Q: What does r²SCAN+U give for Pt2TiO6 in Pnnm?
A: The modulus of rigidity (G) is 105 GPa and the modulus of elasticity in tension is 274 GPa.

Q: What does r2SCAN give for Cd3Ni2InO6 in C2/m?
A: The modulus of rigidity (G) is 57 GPa and the modulus of elasticity in tension is 154 GPa.

Q: What does r2SCAN give for TiSiS in P4/nmm?
A: The modulus of rigidity (G) is 99 GPa and the modulus of elasticity in tension is 239 GPa.

Q: What does r2SCAN give for FeAl3N4 in P63mc?
A: The modulus of rigidity (G) is 106 GPa and the modulus of elasticity in tension is 272 GPa.

Task: estimate the r2SCAN result for K3AgCO3 in P63/mmc.
Answer: modulus of rigidity (G) 8 GPa and modulus of elasticity in tension 20 GPa

Task: estimate the r²SCAN+U result for ZnMo2O4 in Pnma.
Answer: modulus of rigidity (G) 59 GPa and modulus of elasticity in tension 159 GPa

Q: What does r2SCAN give for Sr4PtAs2 in I-42d?
A: The modulus of rigidity (G) is 23 GPa and the modulus of elasticity in tension is 58 GPa.

Q: What does r2SCAN give for K2BeSi4 in F-43m?
A: The modulus of rigidity (G) is 28 GPa and the modulus of elasticity in tension is 69 GPa.

Q: What does r²SCAN+rVV10 give for Ba6SrBi3F8 in P4mm?
A: The modulus of rigidity (G) is 20 GPa and the modulus of elasticity in tension is 52 GPa.

Q: What does r2SCAN give for KInSb3P in Pnma?
A: The modulus of rigidity (G) is 14 GPa and the modulus of elasticity in tension is 36 GPa.

Task: estimate the r2SCAN result for Na2LaTcO6 in P21.
Answer: modulus of rigidity (G) 35 GPa and modulus of elasticity in tension 92 GPa

Q: What does r2SCAN give for Ba2LaGaTe3Se2 in Ima2?
A: The modulus of rigidity (G) is 20 GPa and the modulus of elasticity in tension is 51 GPa.

Task: estimate the r2SCAN result for SrCu4Sn2 in I4/mcm.
Answer: modulus of rigidity (G) 36 GPa and modulus of elasticity in tension 95 GPa

Q: What does r2SCAN give for ordered MgCd2GeTe1.5Se2.5 in P3m1?
A: The modulus of rigidity (G) is 17 GPa and the modulus of elasticity in tension is 46 GPa.

Q: What does PBEsol give for Sc2Ti2MoIn in P4/mmm?
A: The modulus of rigidity (G) is 33 GPa and the modulus of elasticity in tension is 90 GPa.

Q: What does r2SCAN give for Ta4ReC4 in I4/m?
A: The modulus of rigidity (G) is 188 GPa and the modulus of elasticity in tension is 467 GPa.

Q: What does r2SCAN give for Er2CoB6 in P4/mbm?
A: The modulus of rigidity (G) is 163 GPa and the modulus of elasticity in tension is 380 GPa.

Task: estimate the r2SCAN result for KNb3C2S2 in P63/mmc.
Answer: modulus of rigidity (G) 70 GPa and modulus of elasticity in tension 178 GPa

Task: estimate the r²SCAN+rVV10 result for spinel CdSc2S4.
Answer: modulus of rigidity (G) 26 GPa and modulus of elasticity in tension 70 GPa

Task: estimate the r²SCAN+rVV10 result for ScZrN2 in P63/mmc.
Answer: modulus of rigidity (G) 161 GPa and modulus of elasticity in tension 395 GPa

Q: What does r2SCAN give for TaW2 in P4/mmm?
A: The modulus of rigidity (G) is 115 GPa and the modulus of elasticity in tension is 304 GPa.

Task: estimate the r2SCAN result for LiSbO2 in C2/c.
Answer: modulus of rigidity (G) 19 GPa and modulus of elasticity in tension 45 GPa

Task: estimate the r2SCAN result for Ge4CO6 in F-43m.
Answer: modulus of rigidity (G) 50 GPa and modulus of elasticity in tension 125 GPa

Task: estimate the r2SCAN result for K2Pt2Ge in Immm.
Answer: modulus of rigidity (G) 25 GPa and modulus of elasticity in tension 65 GPa